Calculated properties

Fe8Co2GaSn (I4/mmm, no. 139) was studied in GGA-PBEsol, where its mixing energy relative to Fe4CoGa and Fe4CoSn in the P4/mmm structure equals 0.578 meV/atom, its isotropic Poisson ratio (VRH) equals 0.299, its longitudinal wave velocity of the polycrystalline aggregate equals 5.635 km/s, its polycrystalline shear wave velocity equals 3.016 km/s and its Debye temperature derived from elastic moduli equals 441.5 K.